DFT results

clean (110) facet of W, reaction Hf(NO3)4 → HfN4O12* (with its ring open) at a full inhibitor layer of aniline (bound by aniline → C6H6N* + ½ H2; 2.0 per nm²), less one molecule per cell,, 1.48 nm² cell; rev-vdW-DF2//r²SCAN+rVV10 (remark: not checked against measurements; other bonds change too); energy of the adsorbed products relative to the separated reactants: -17.71 eV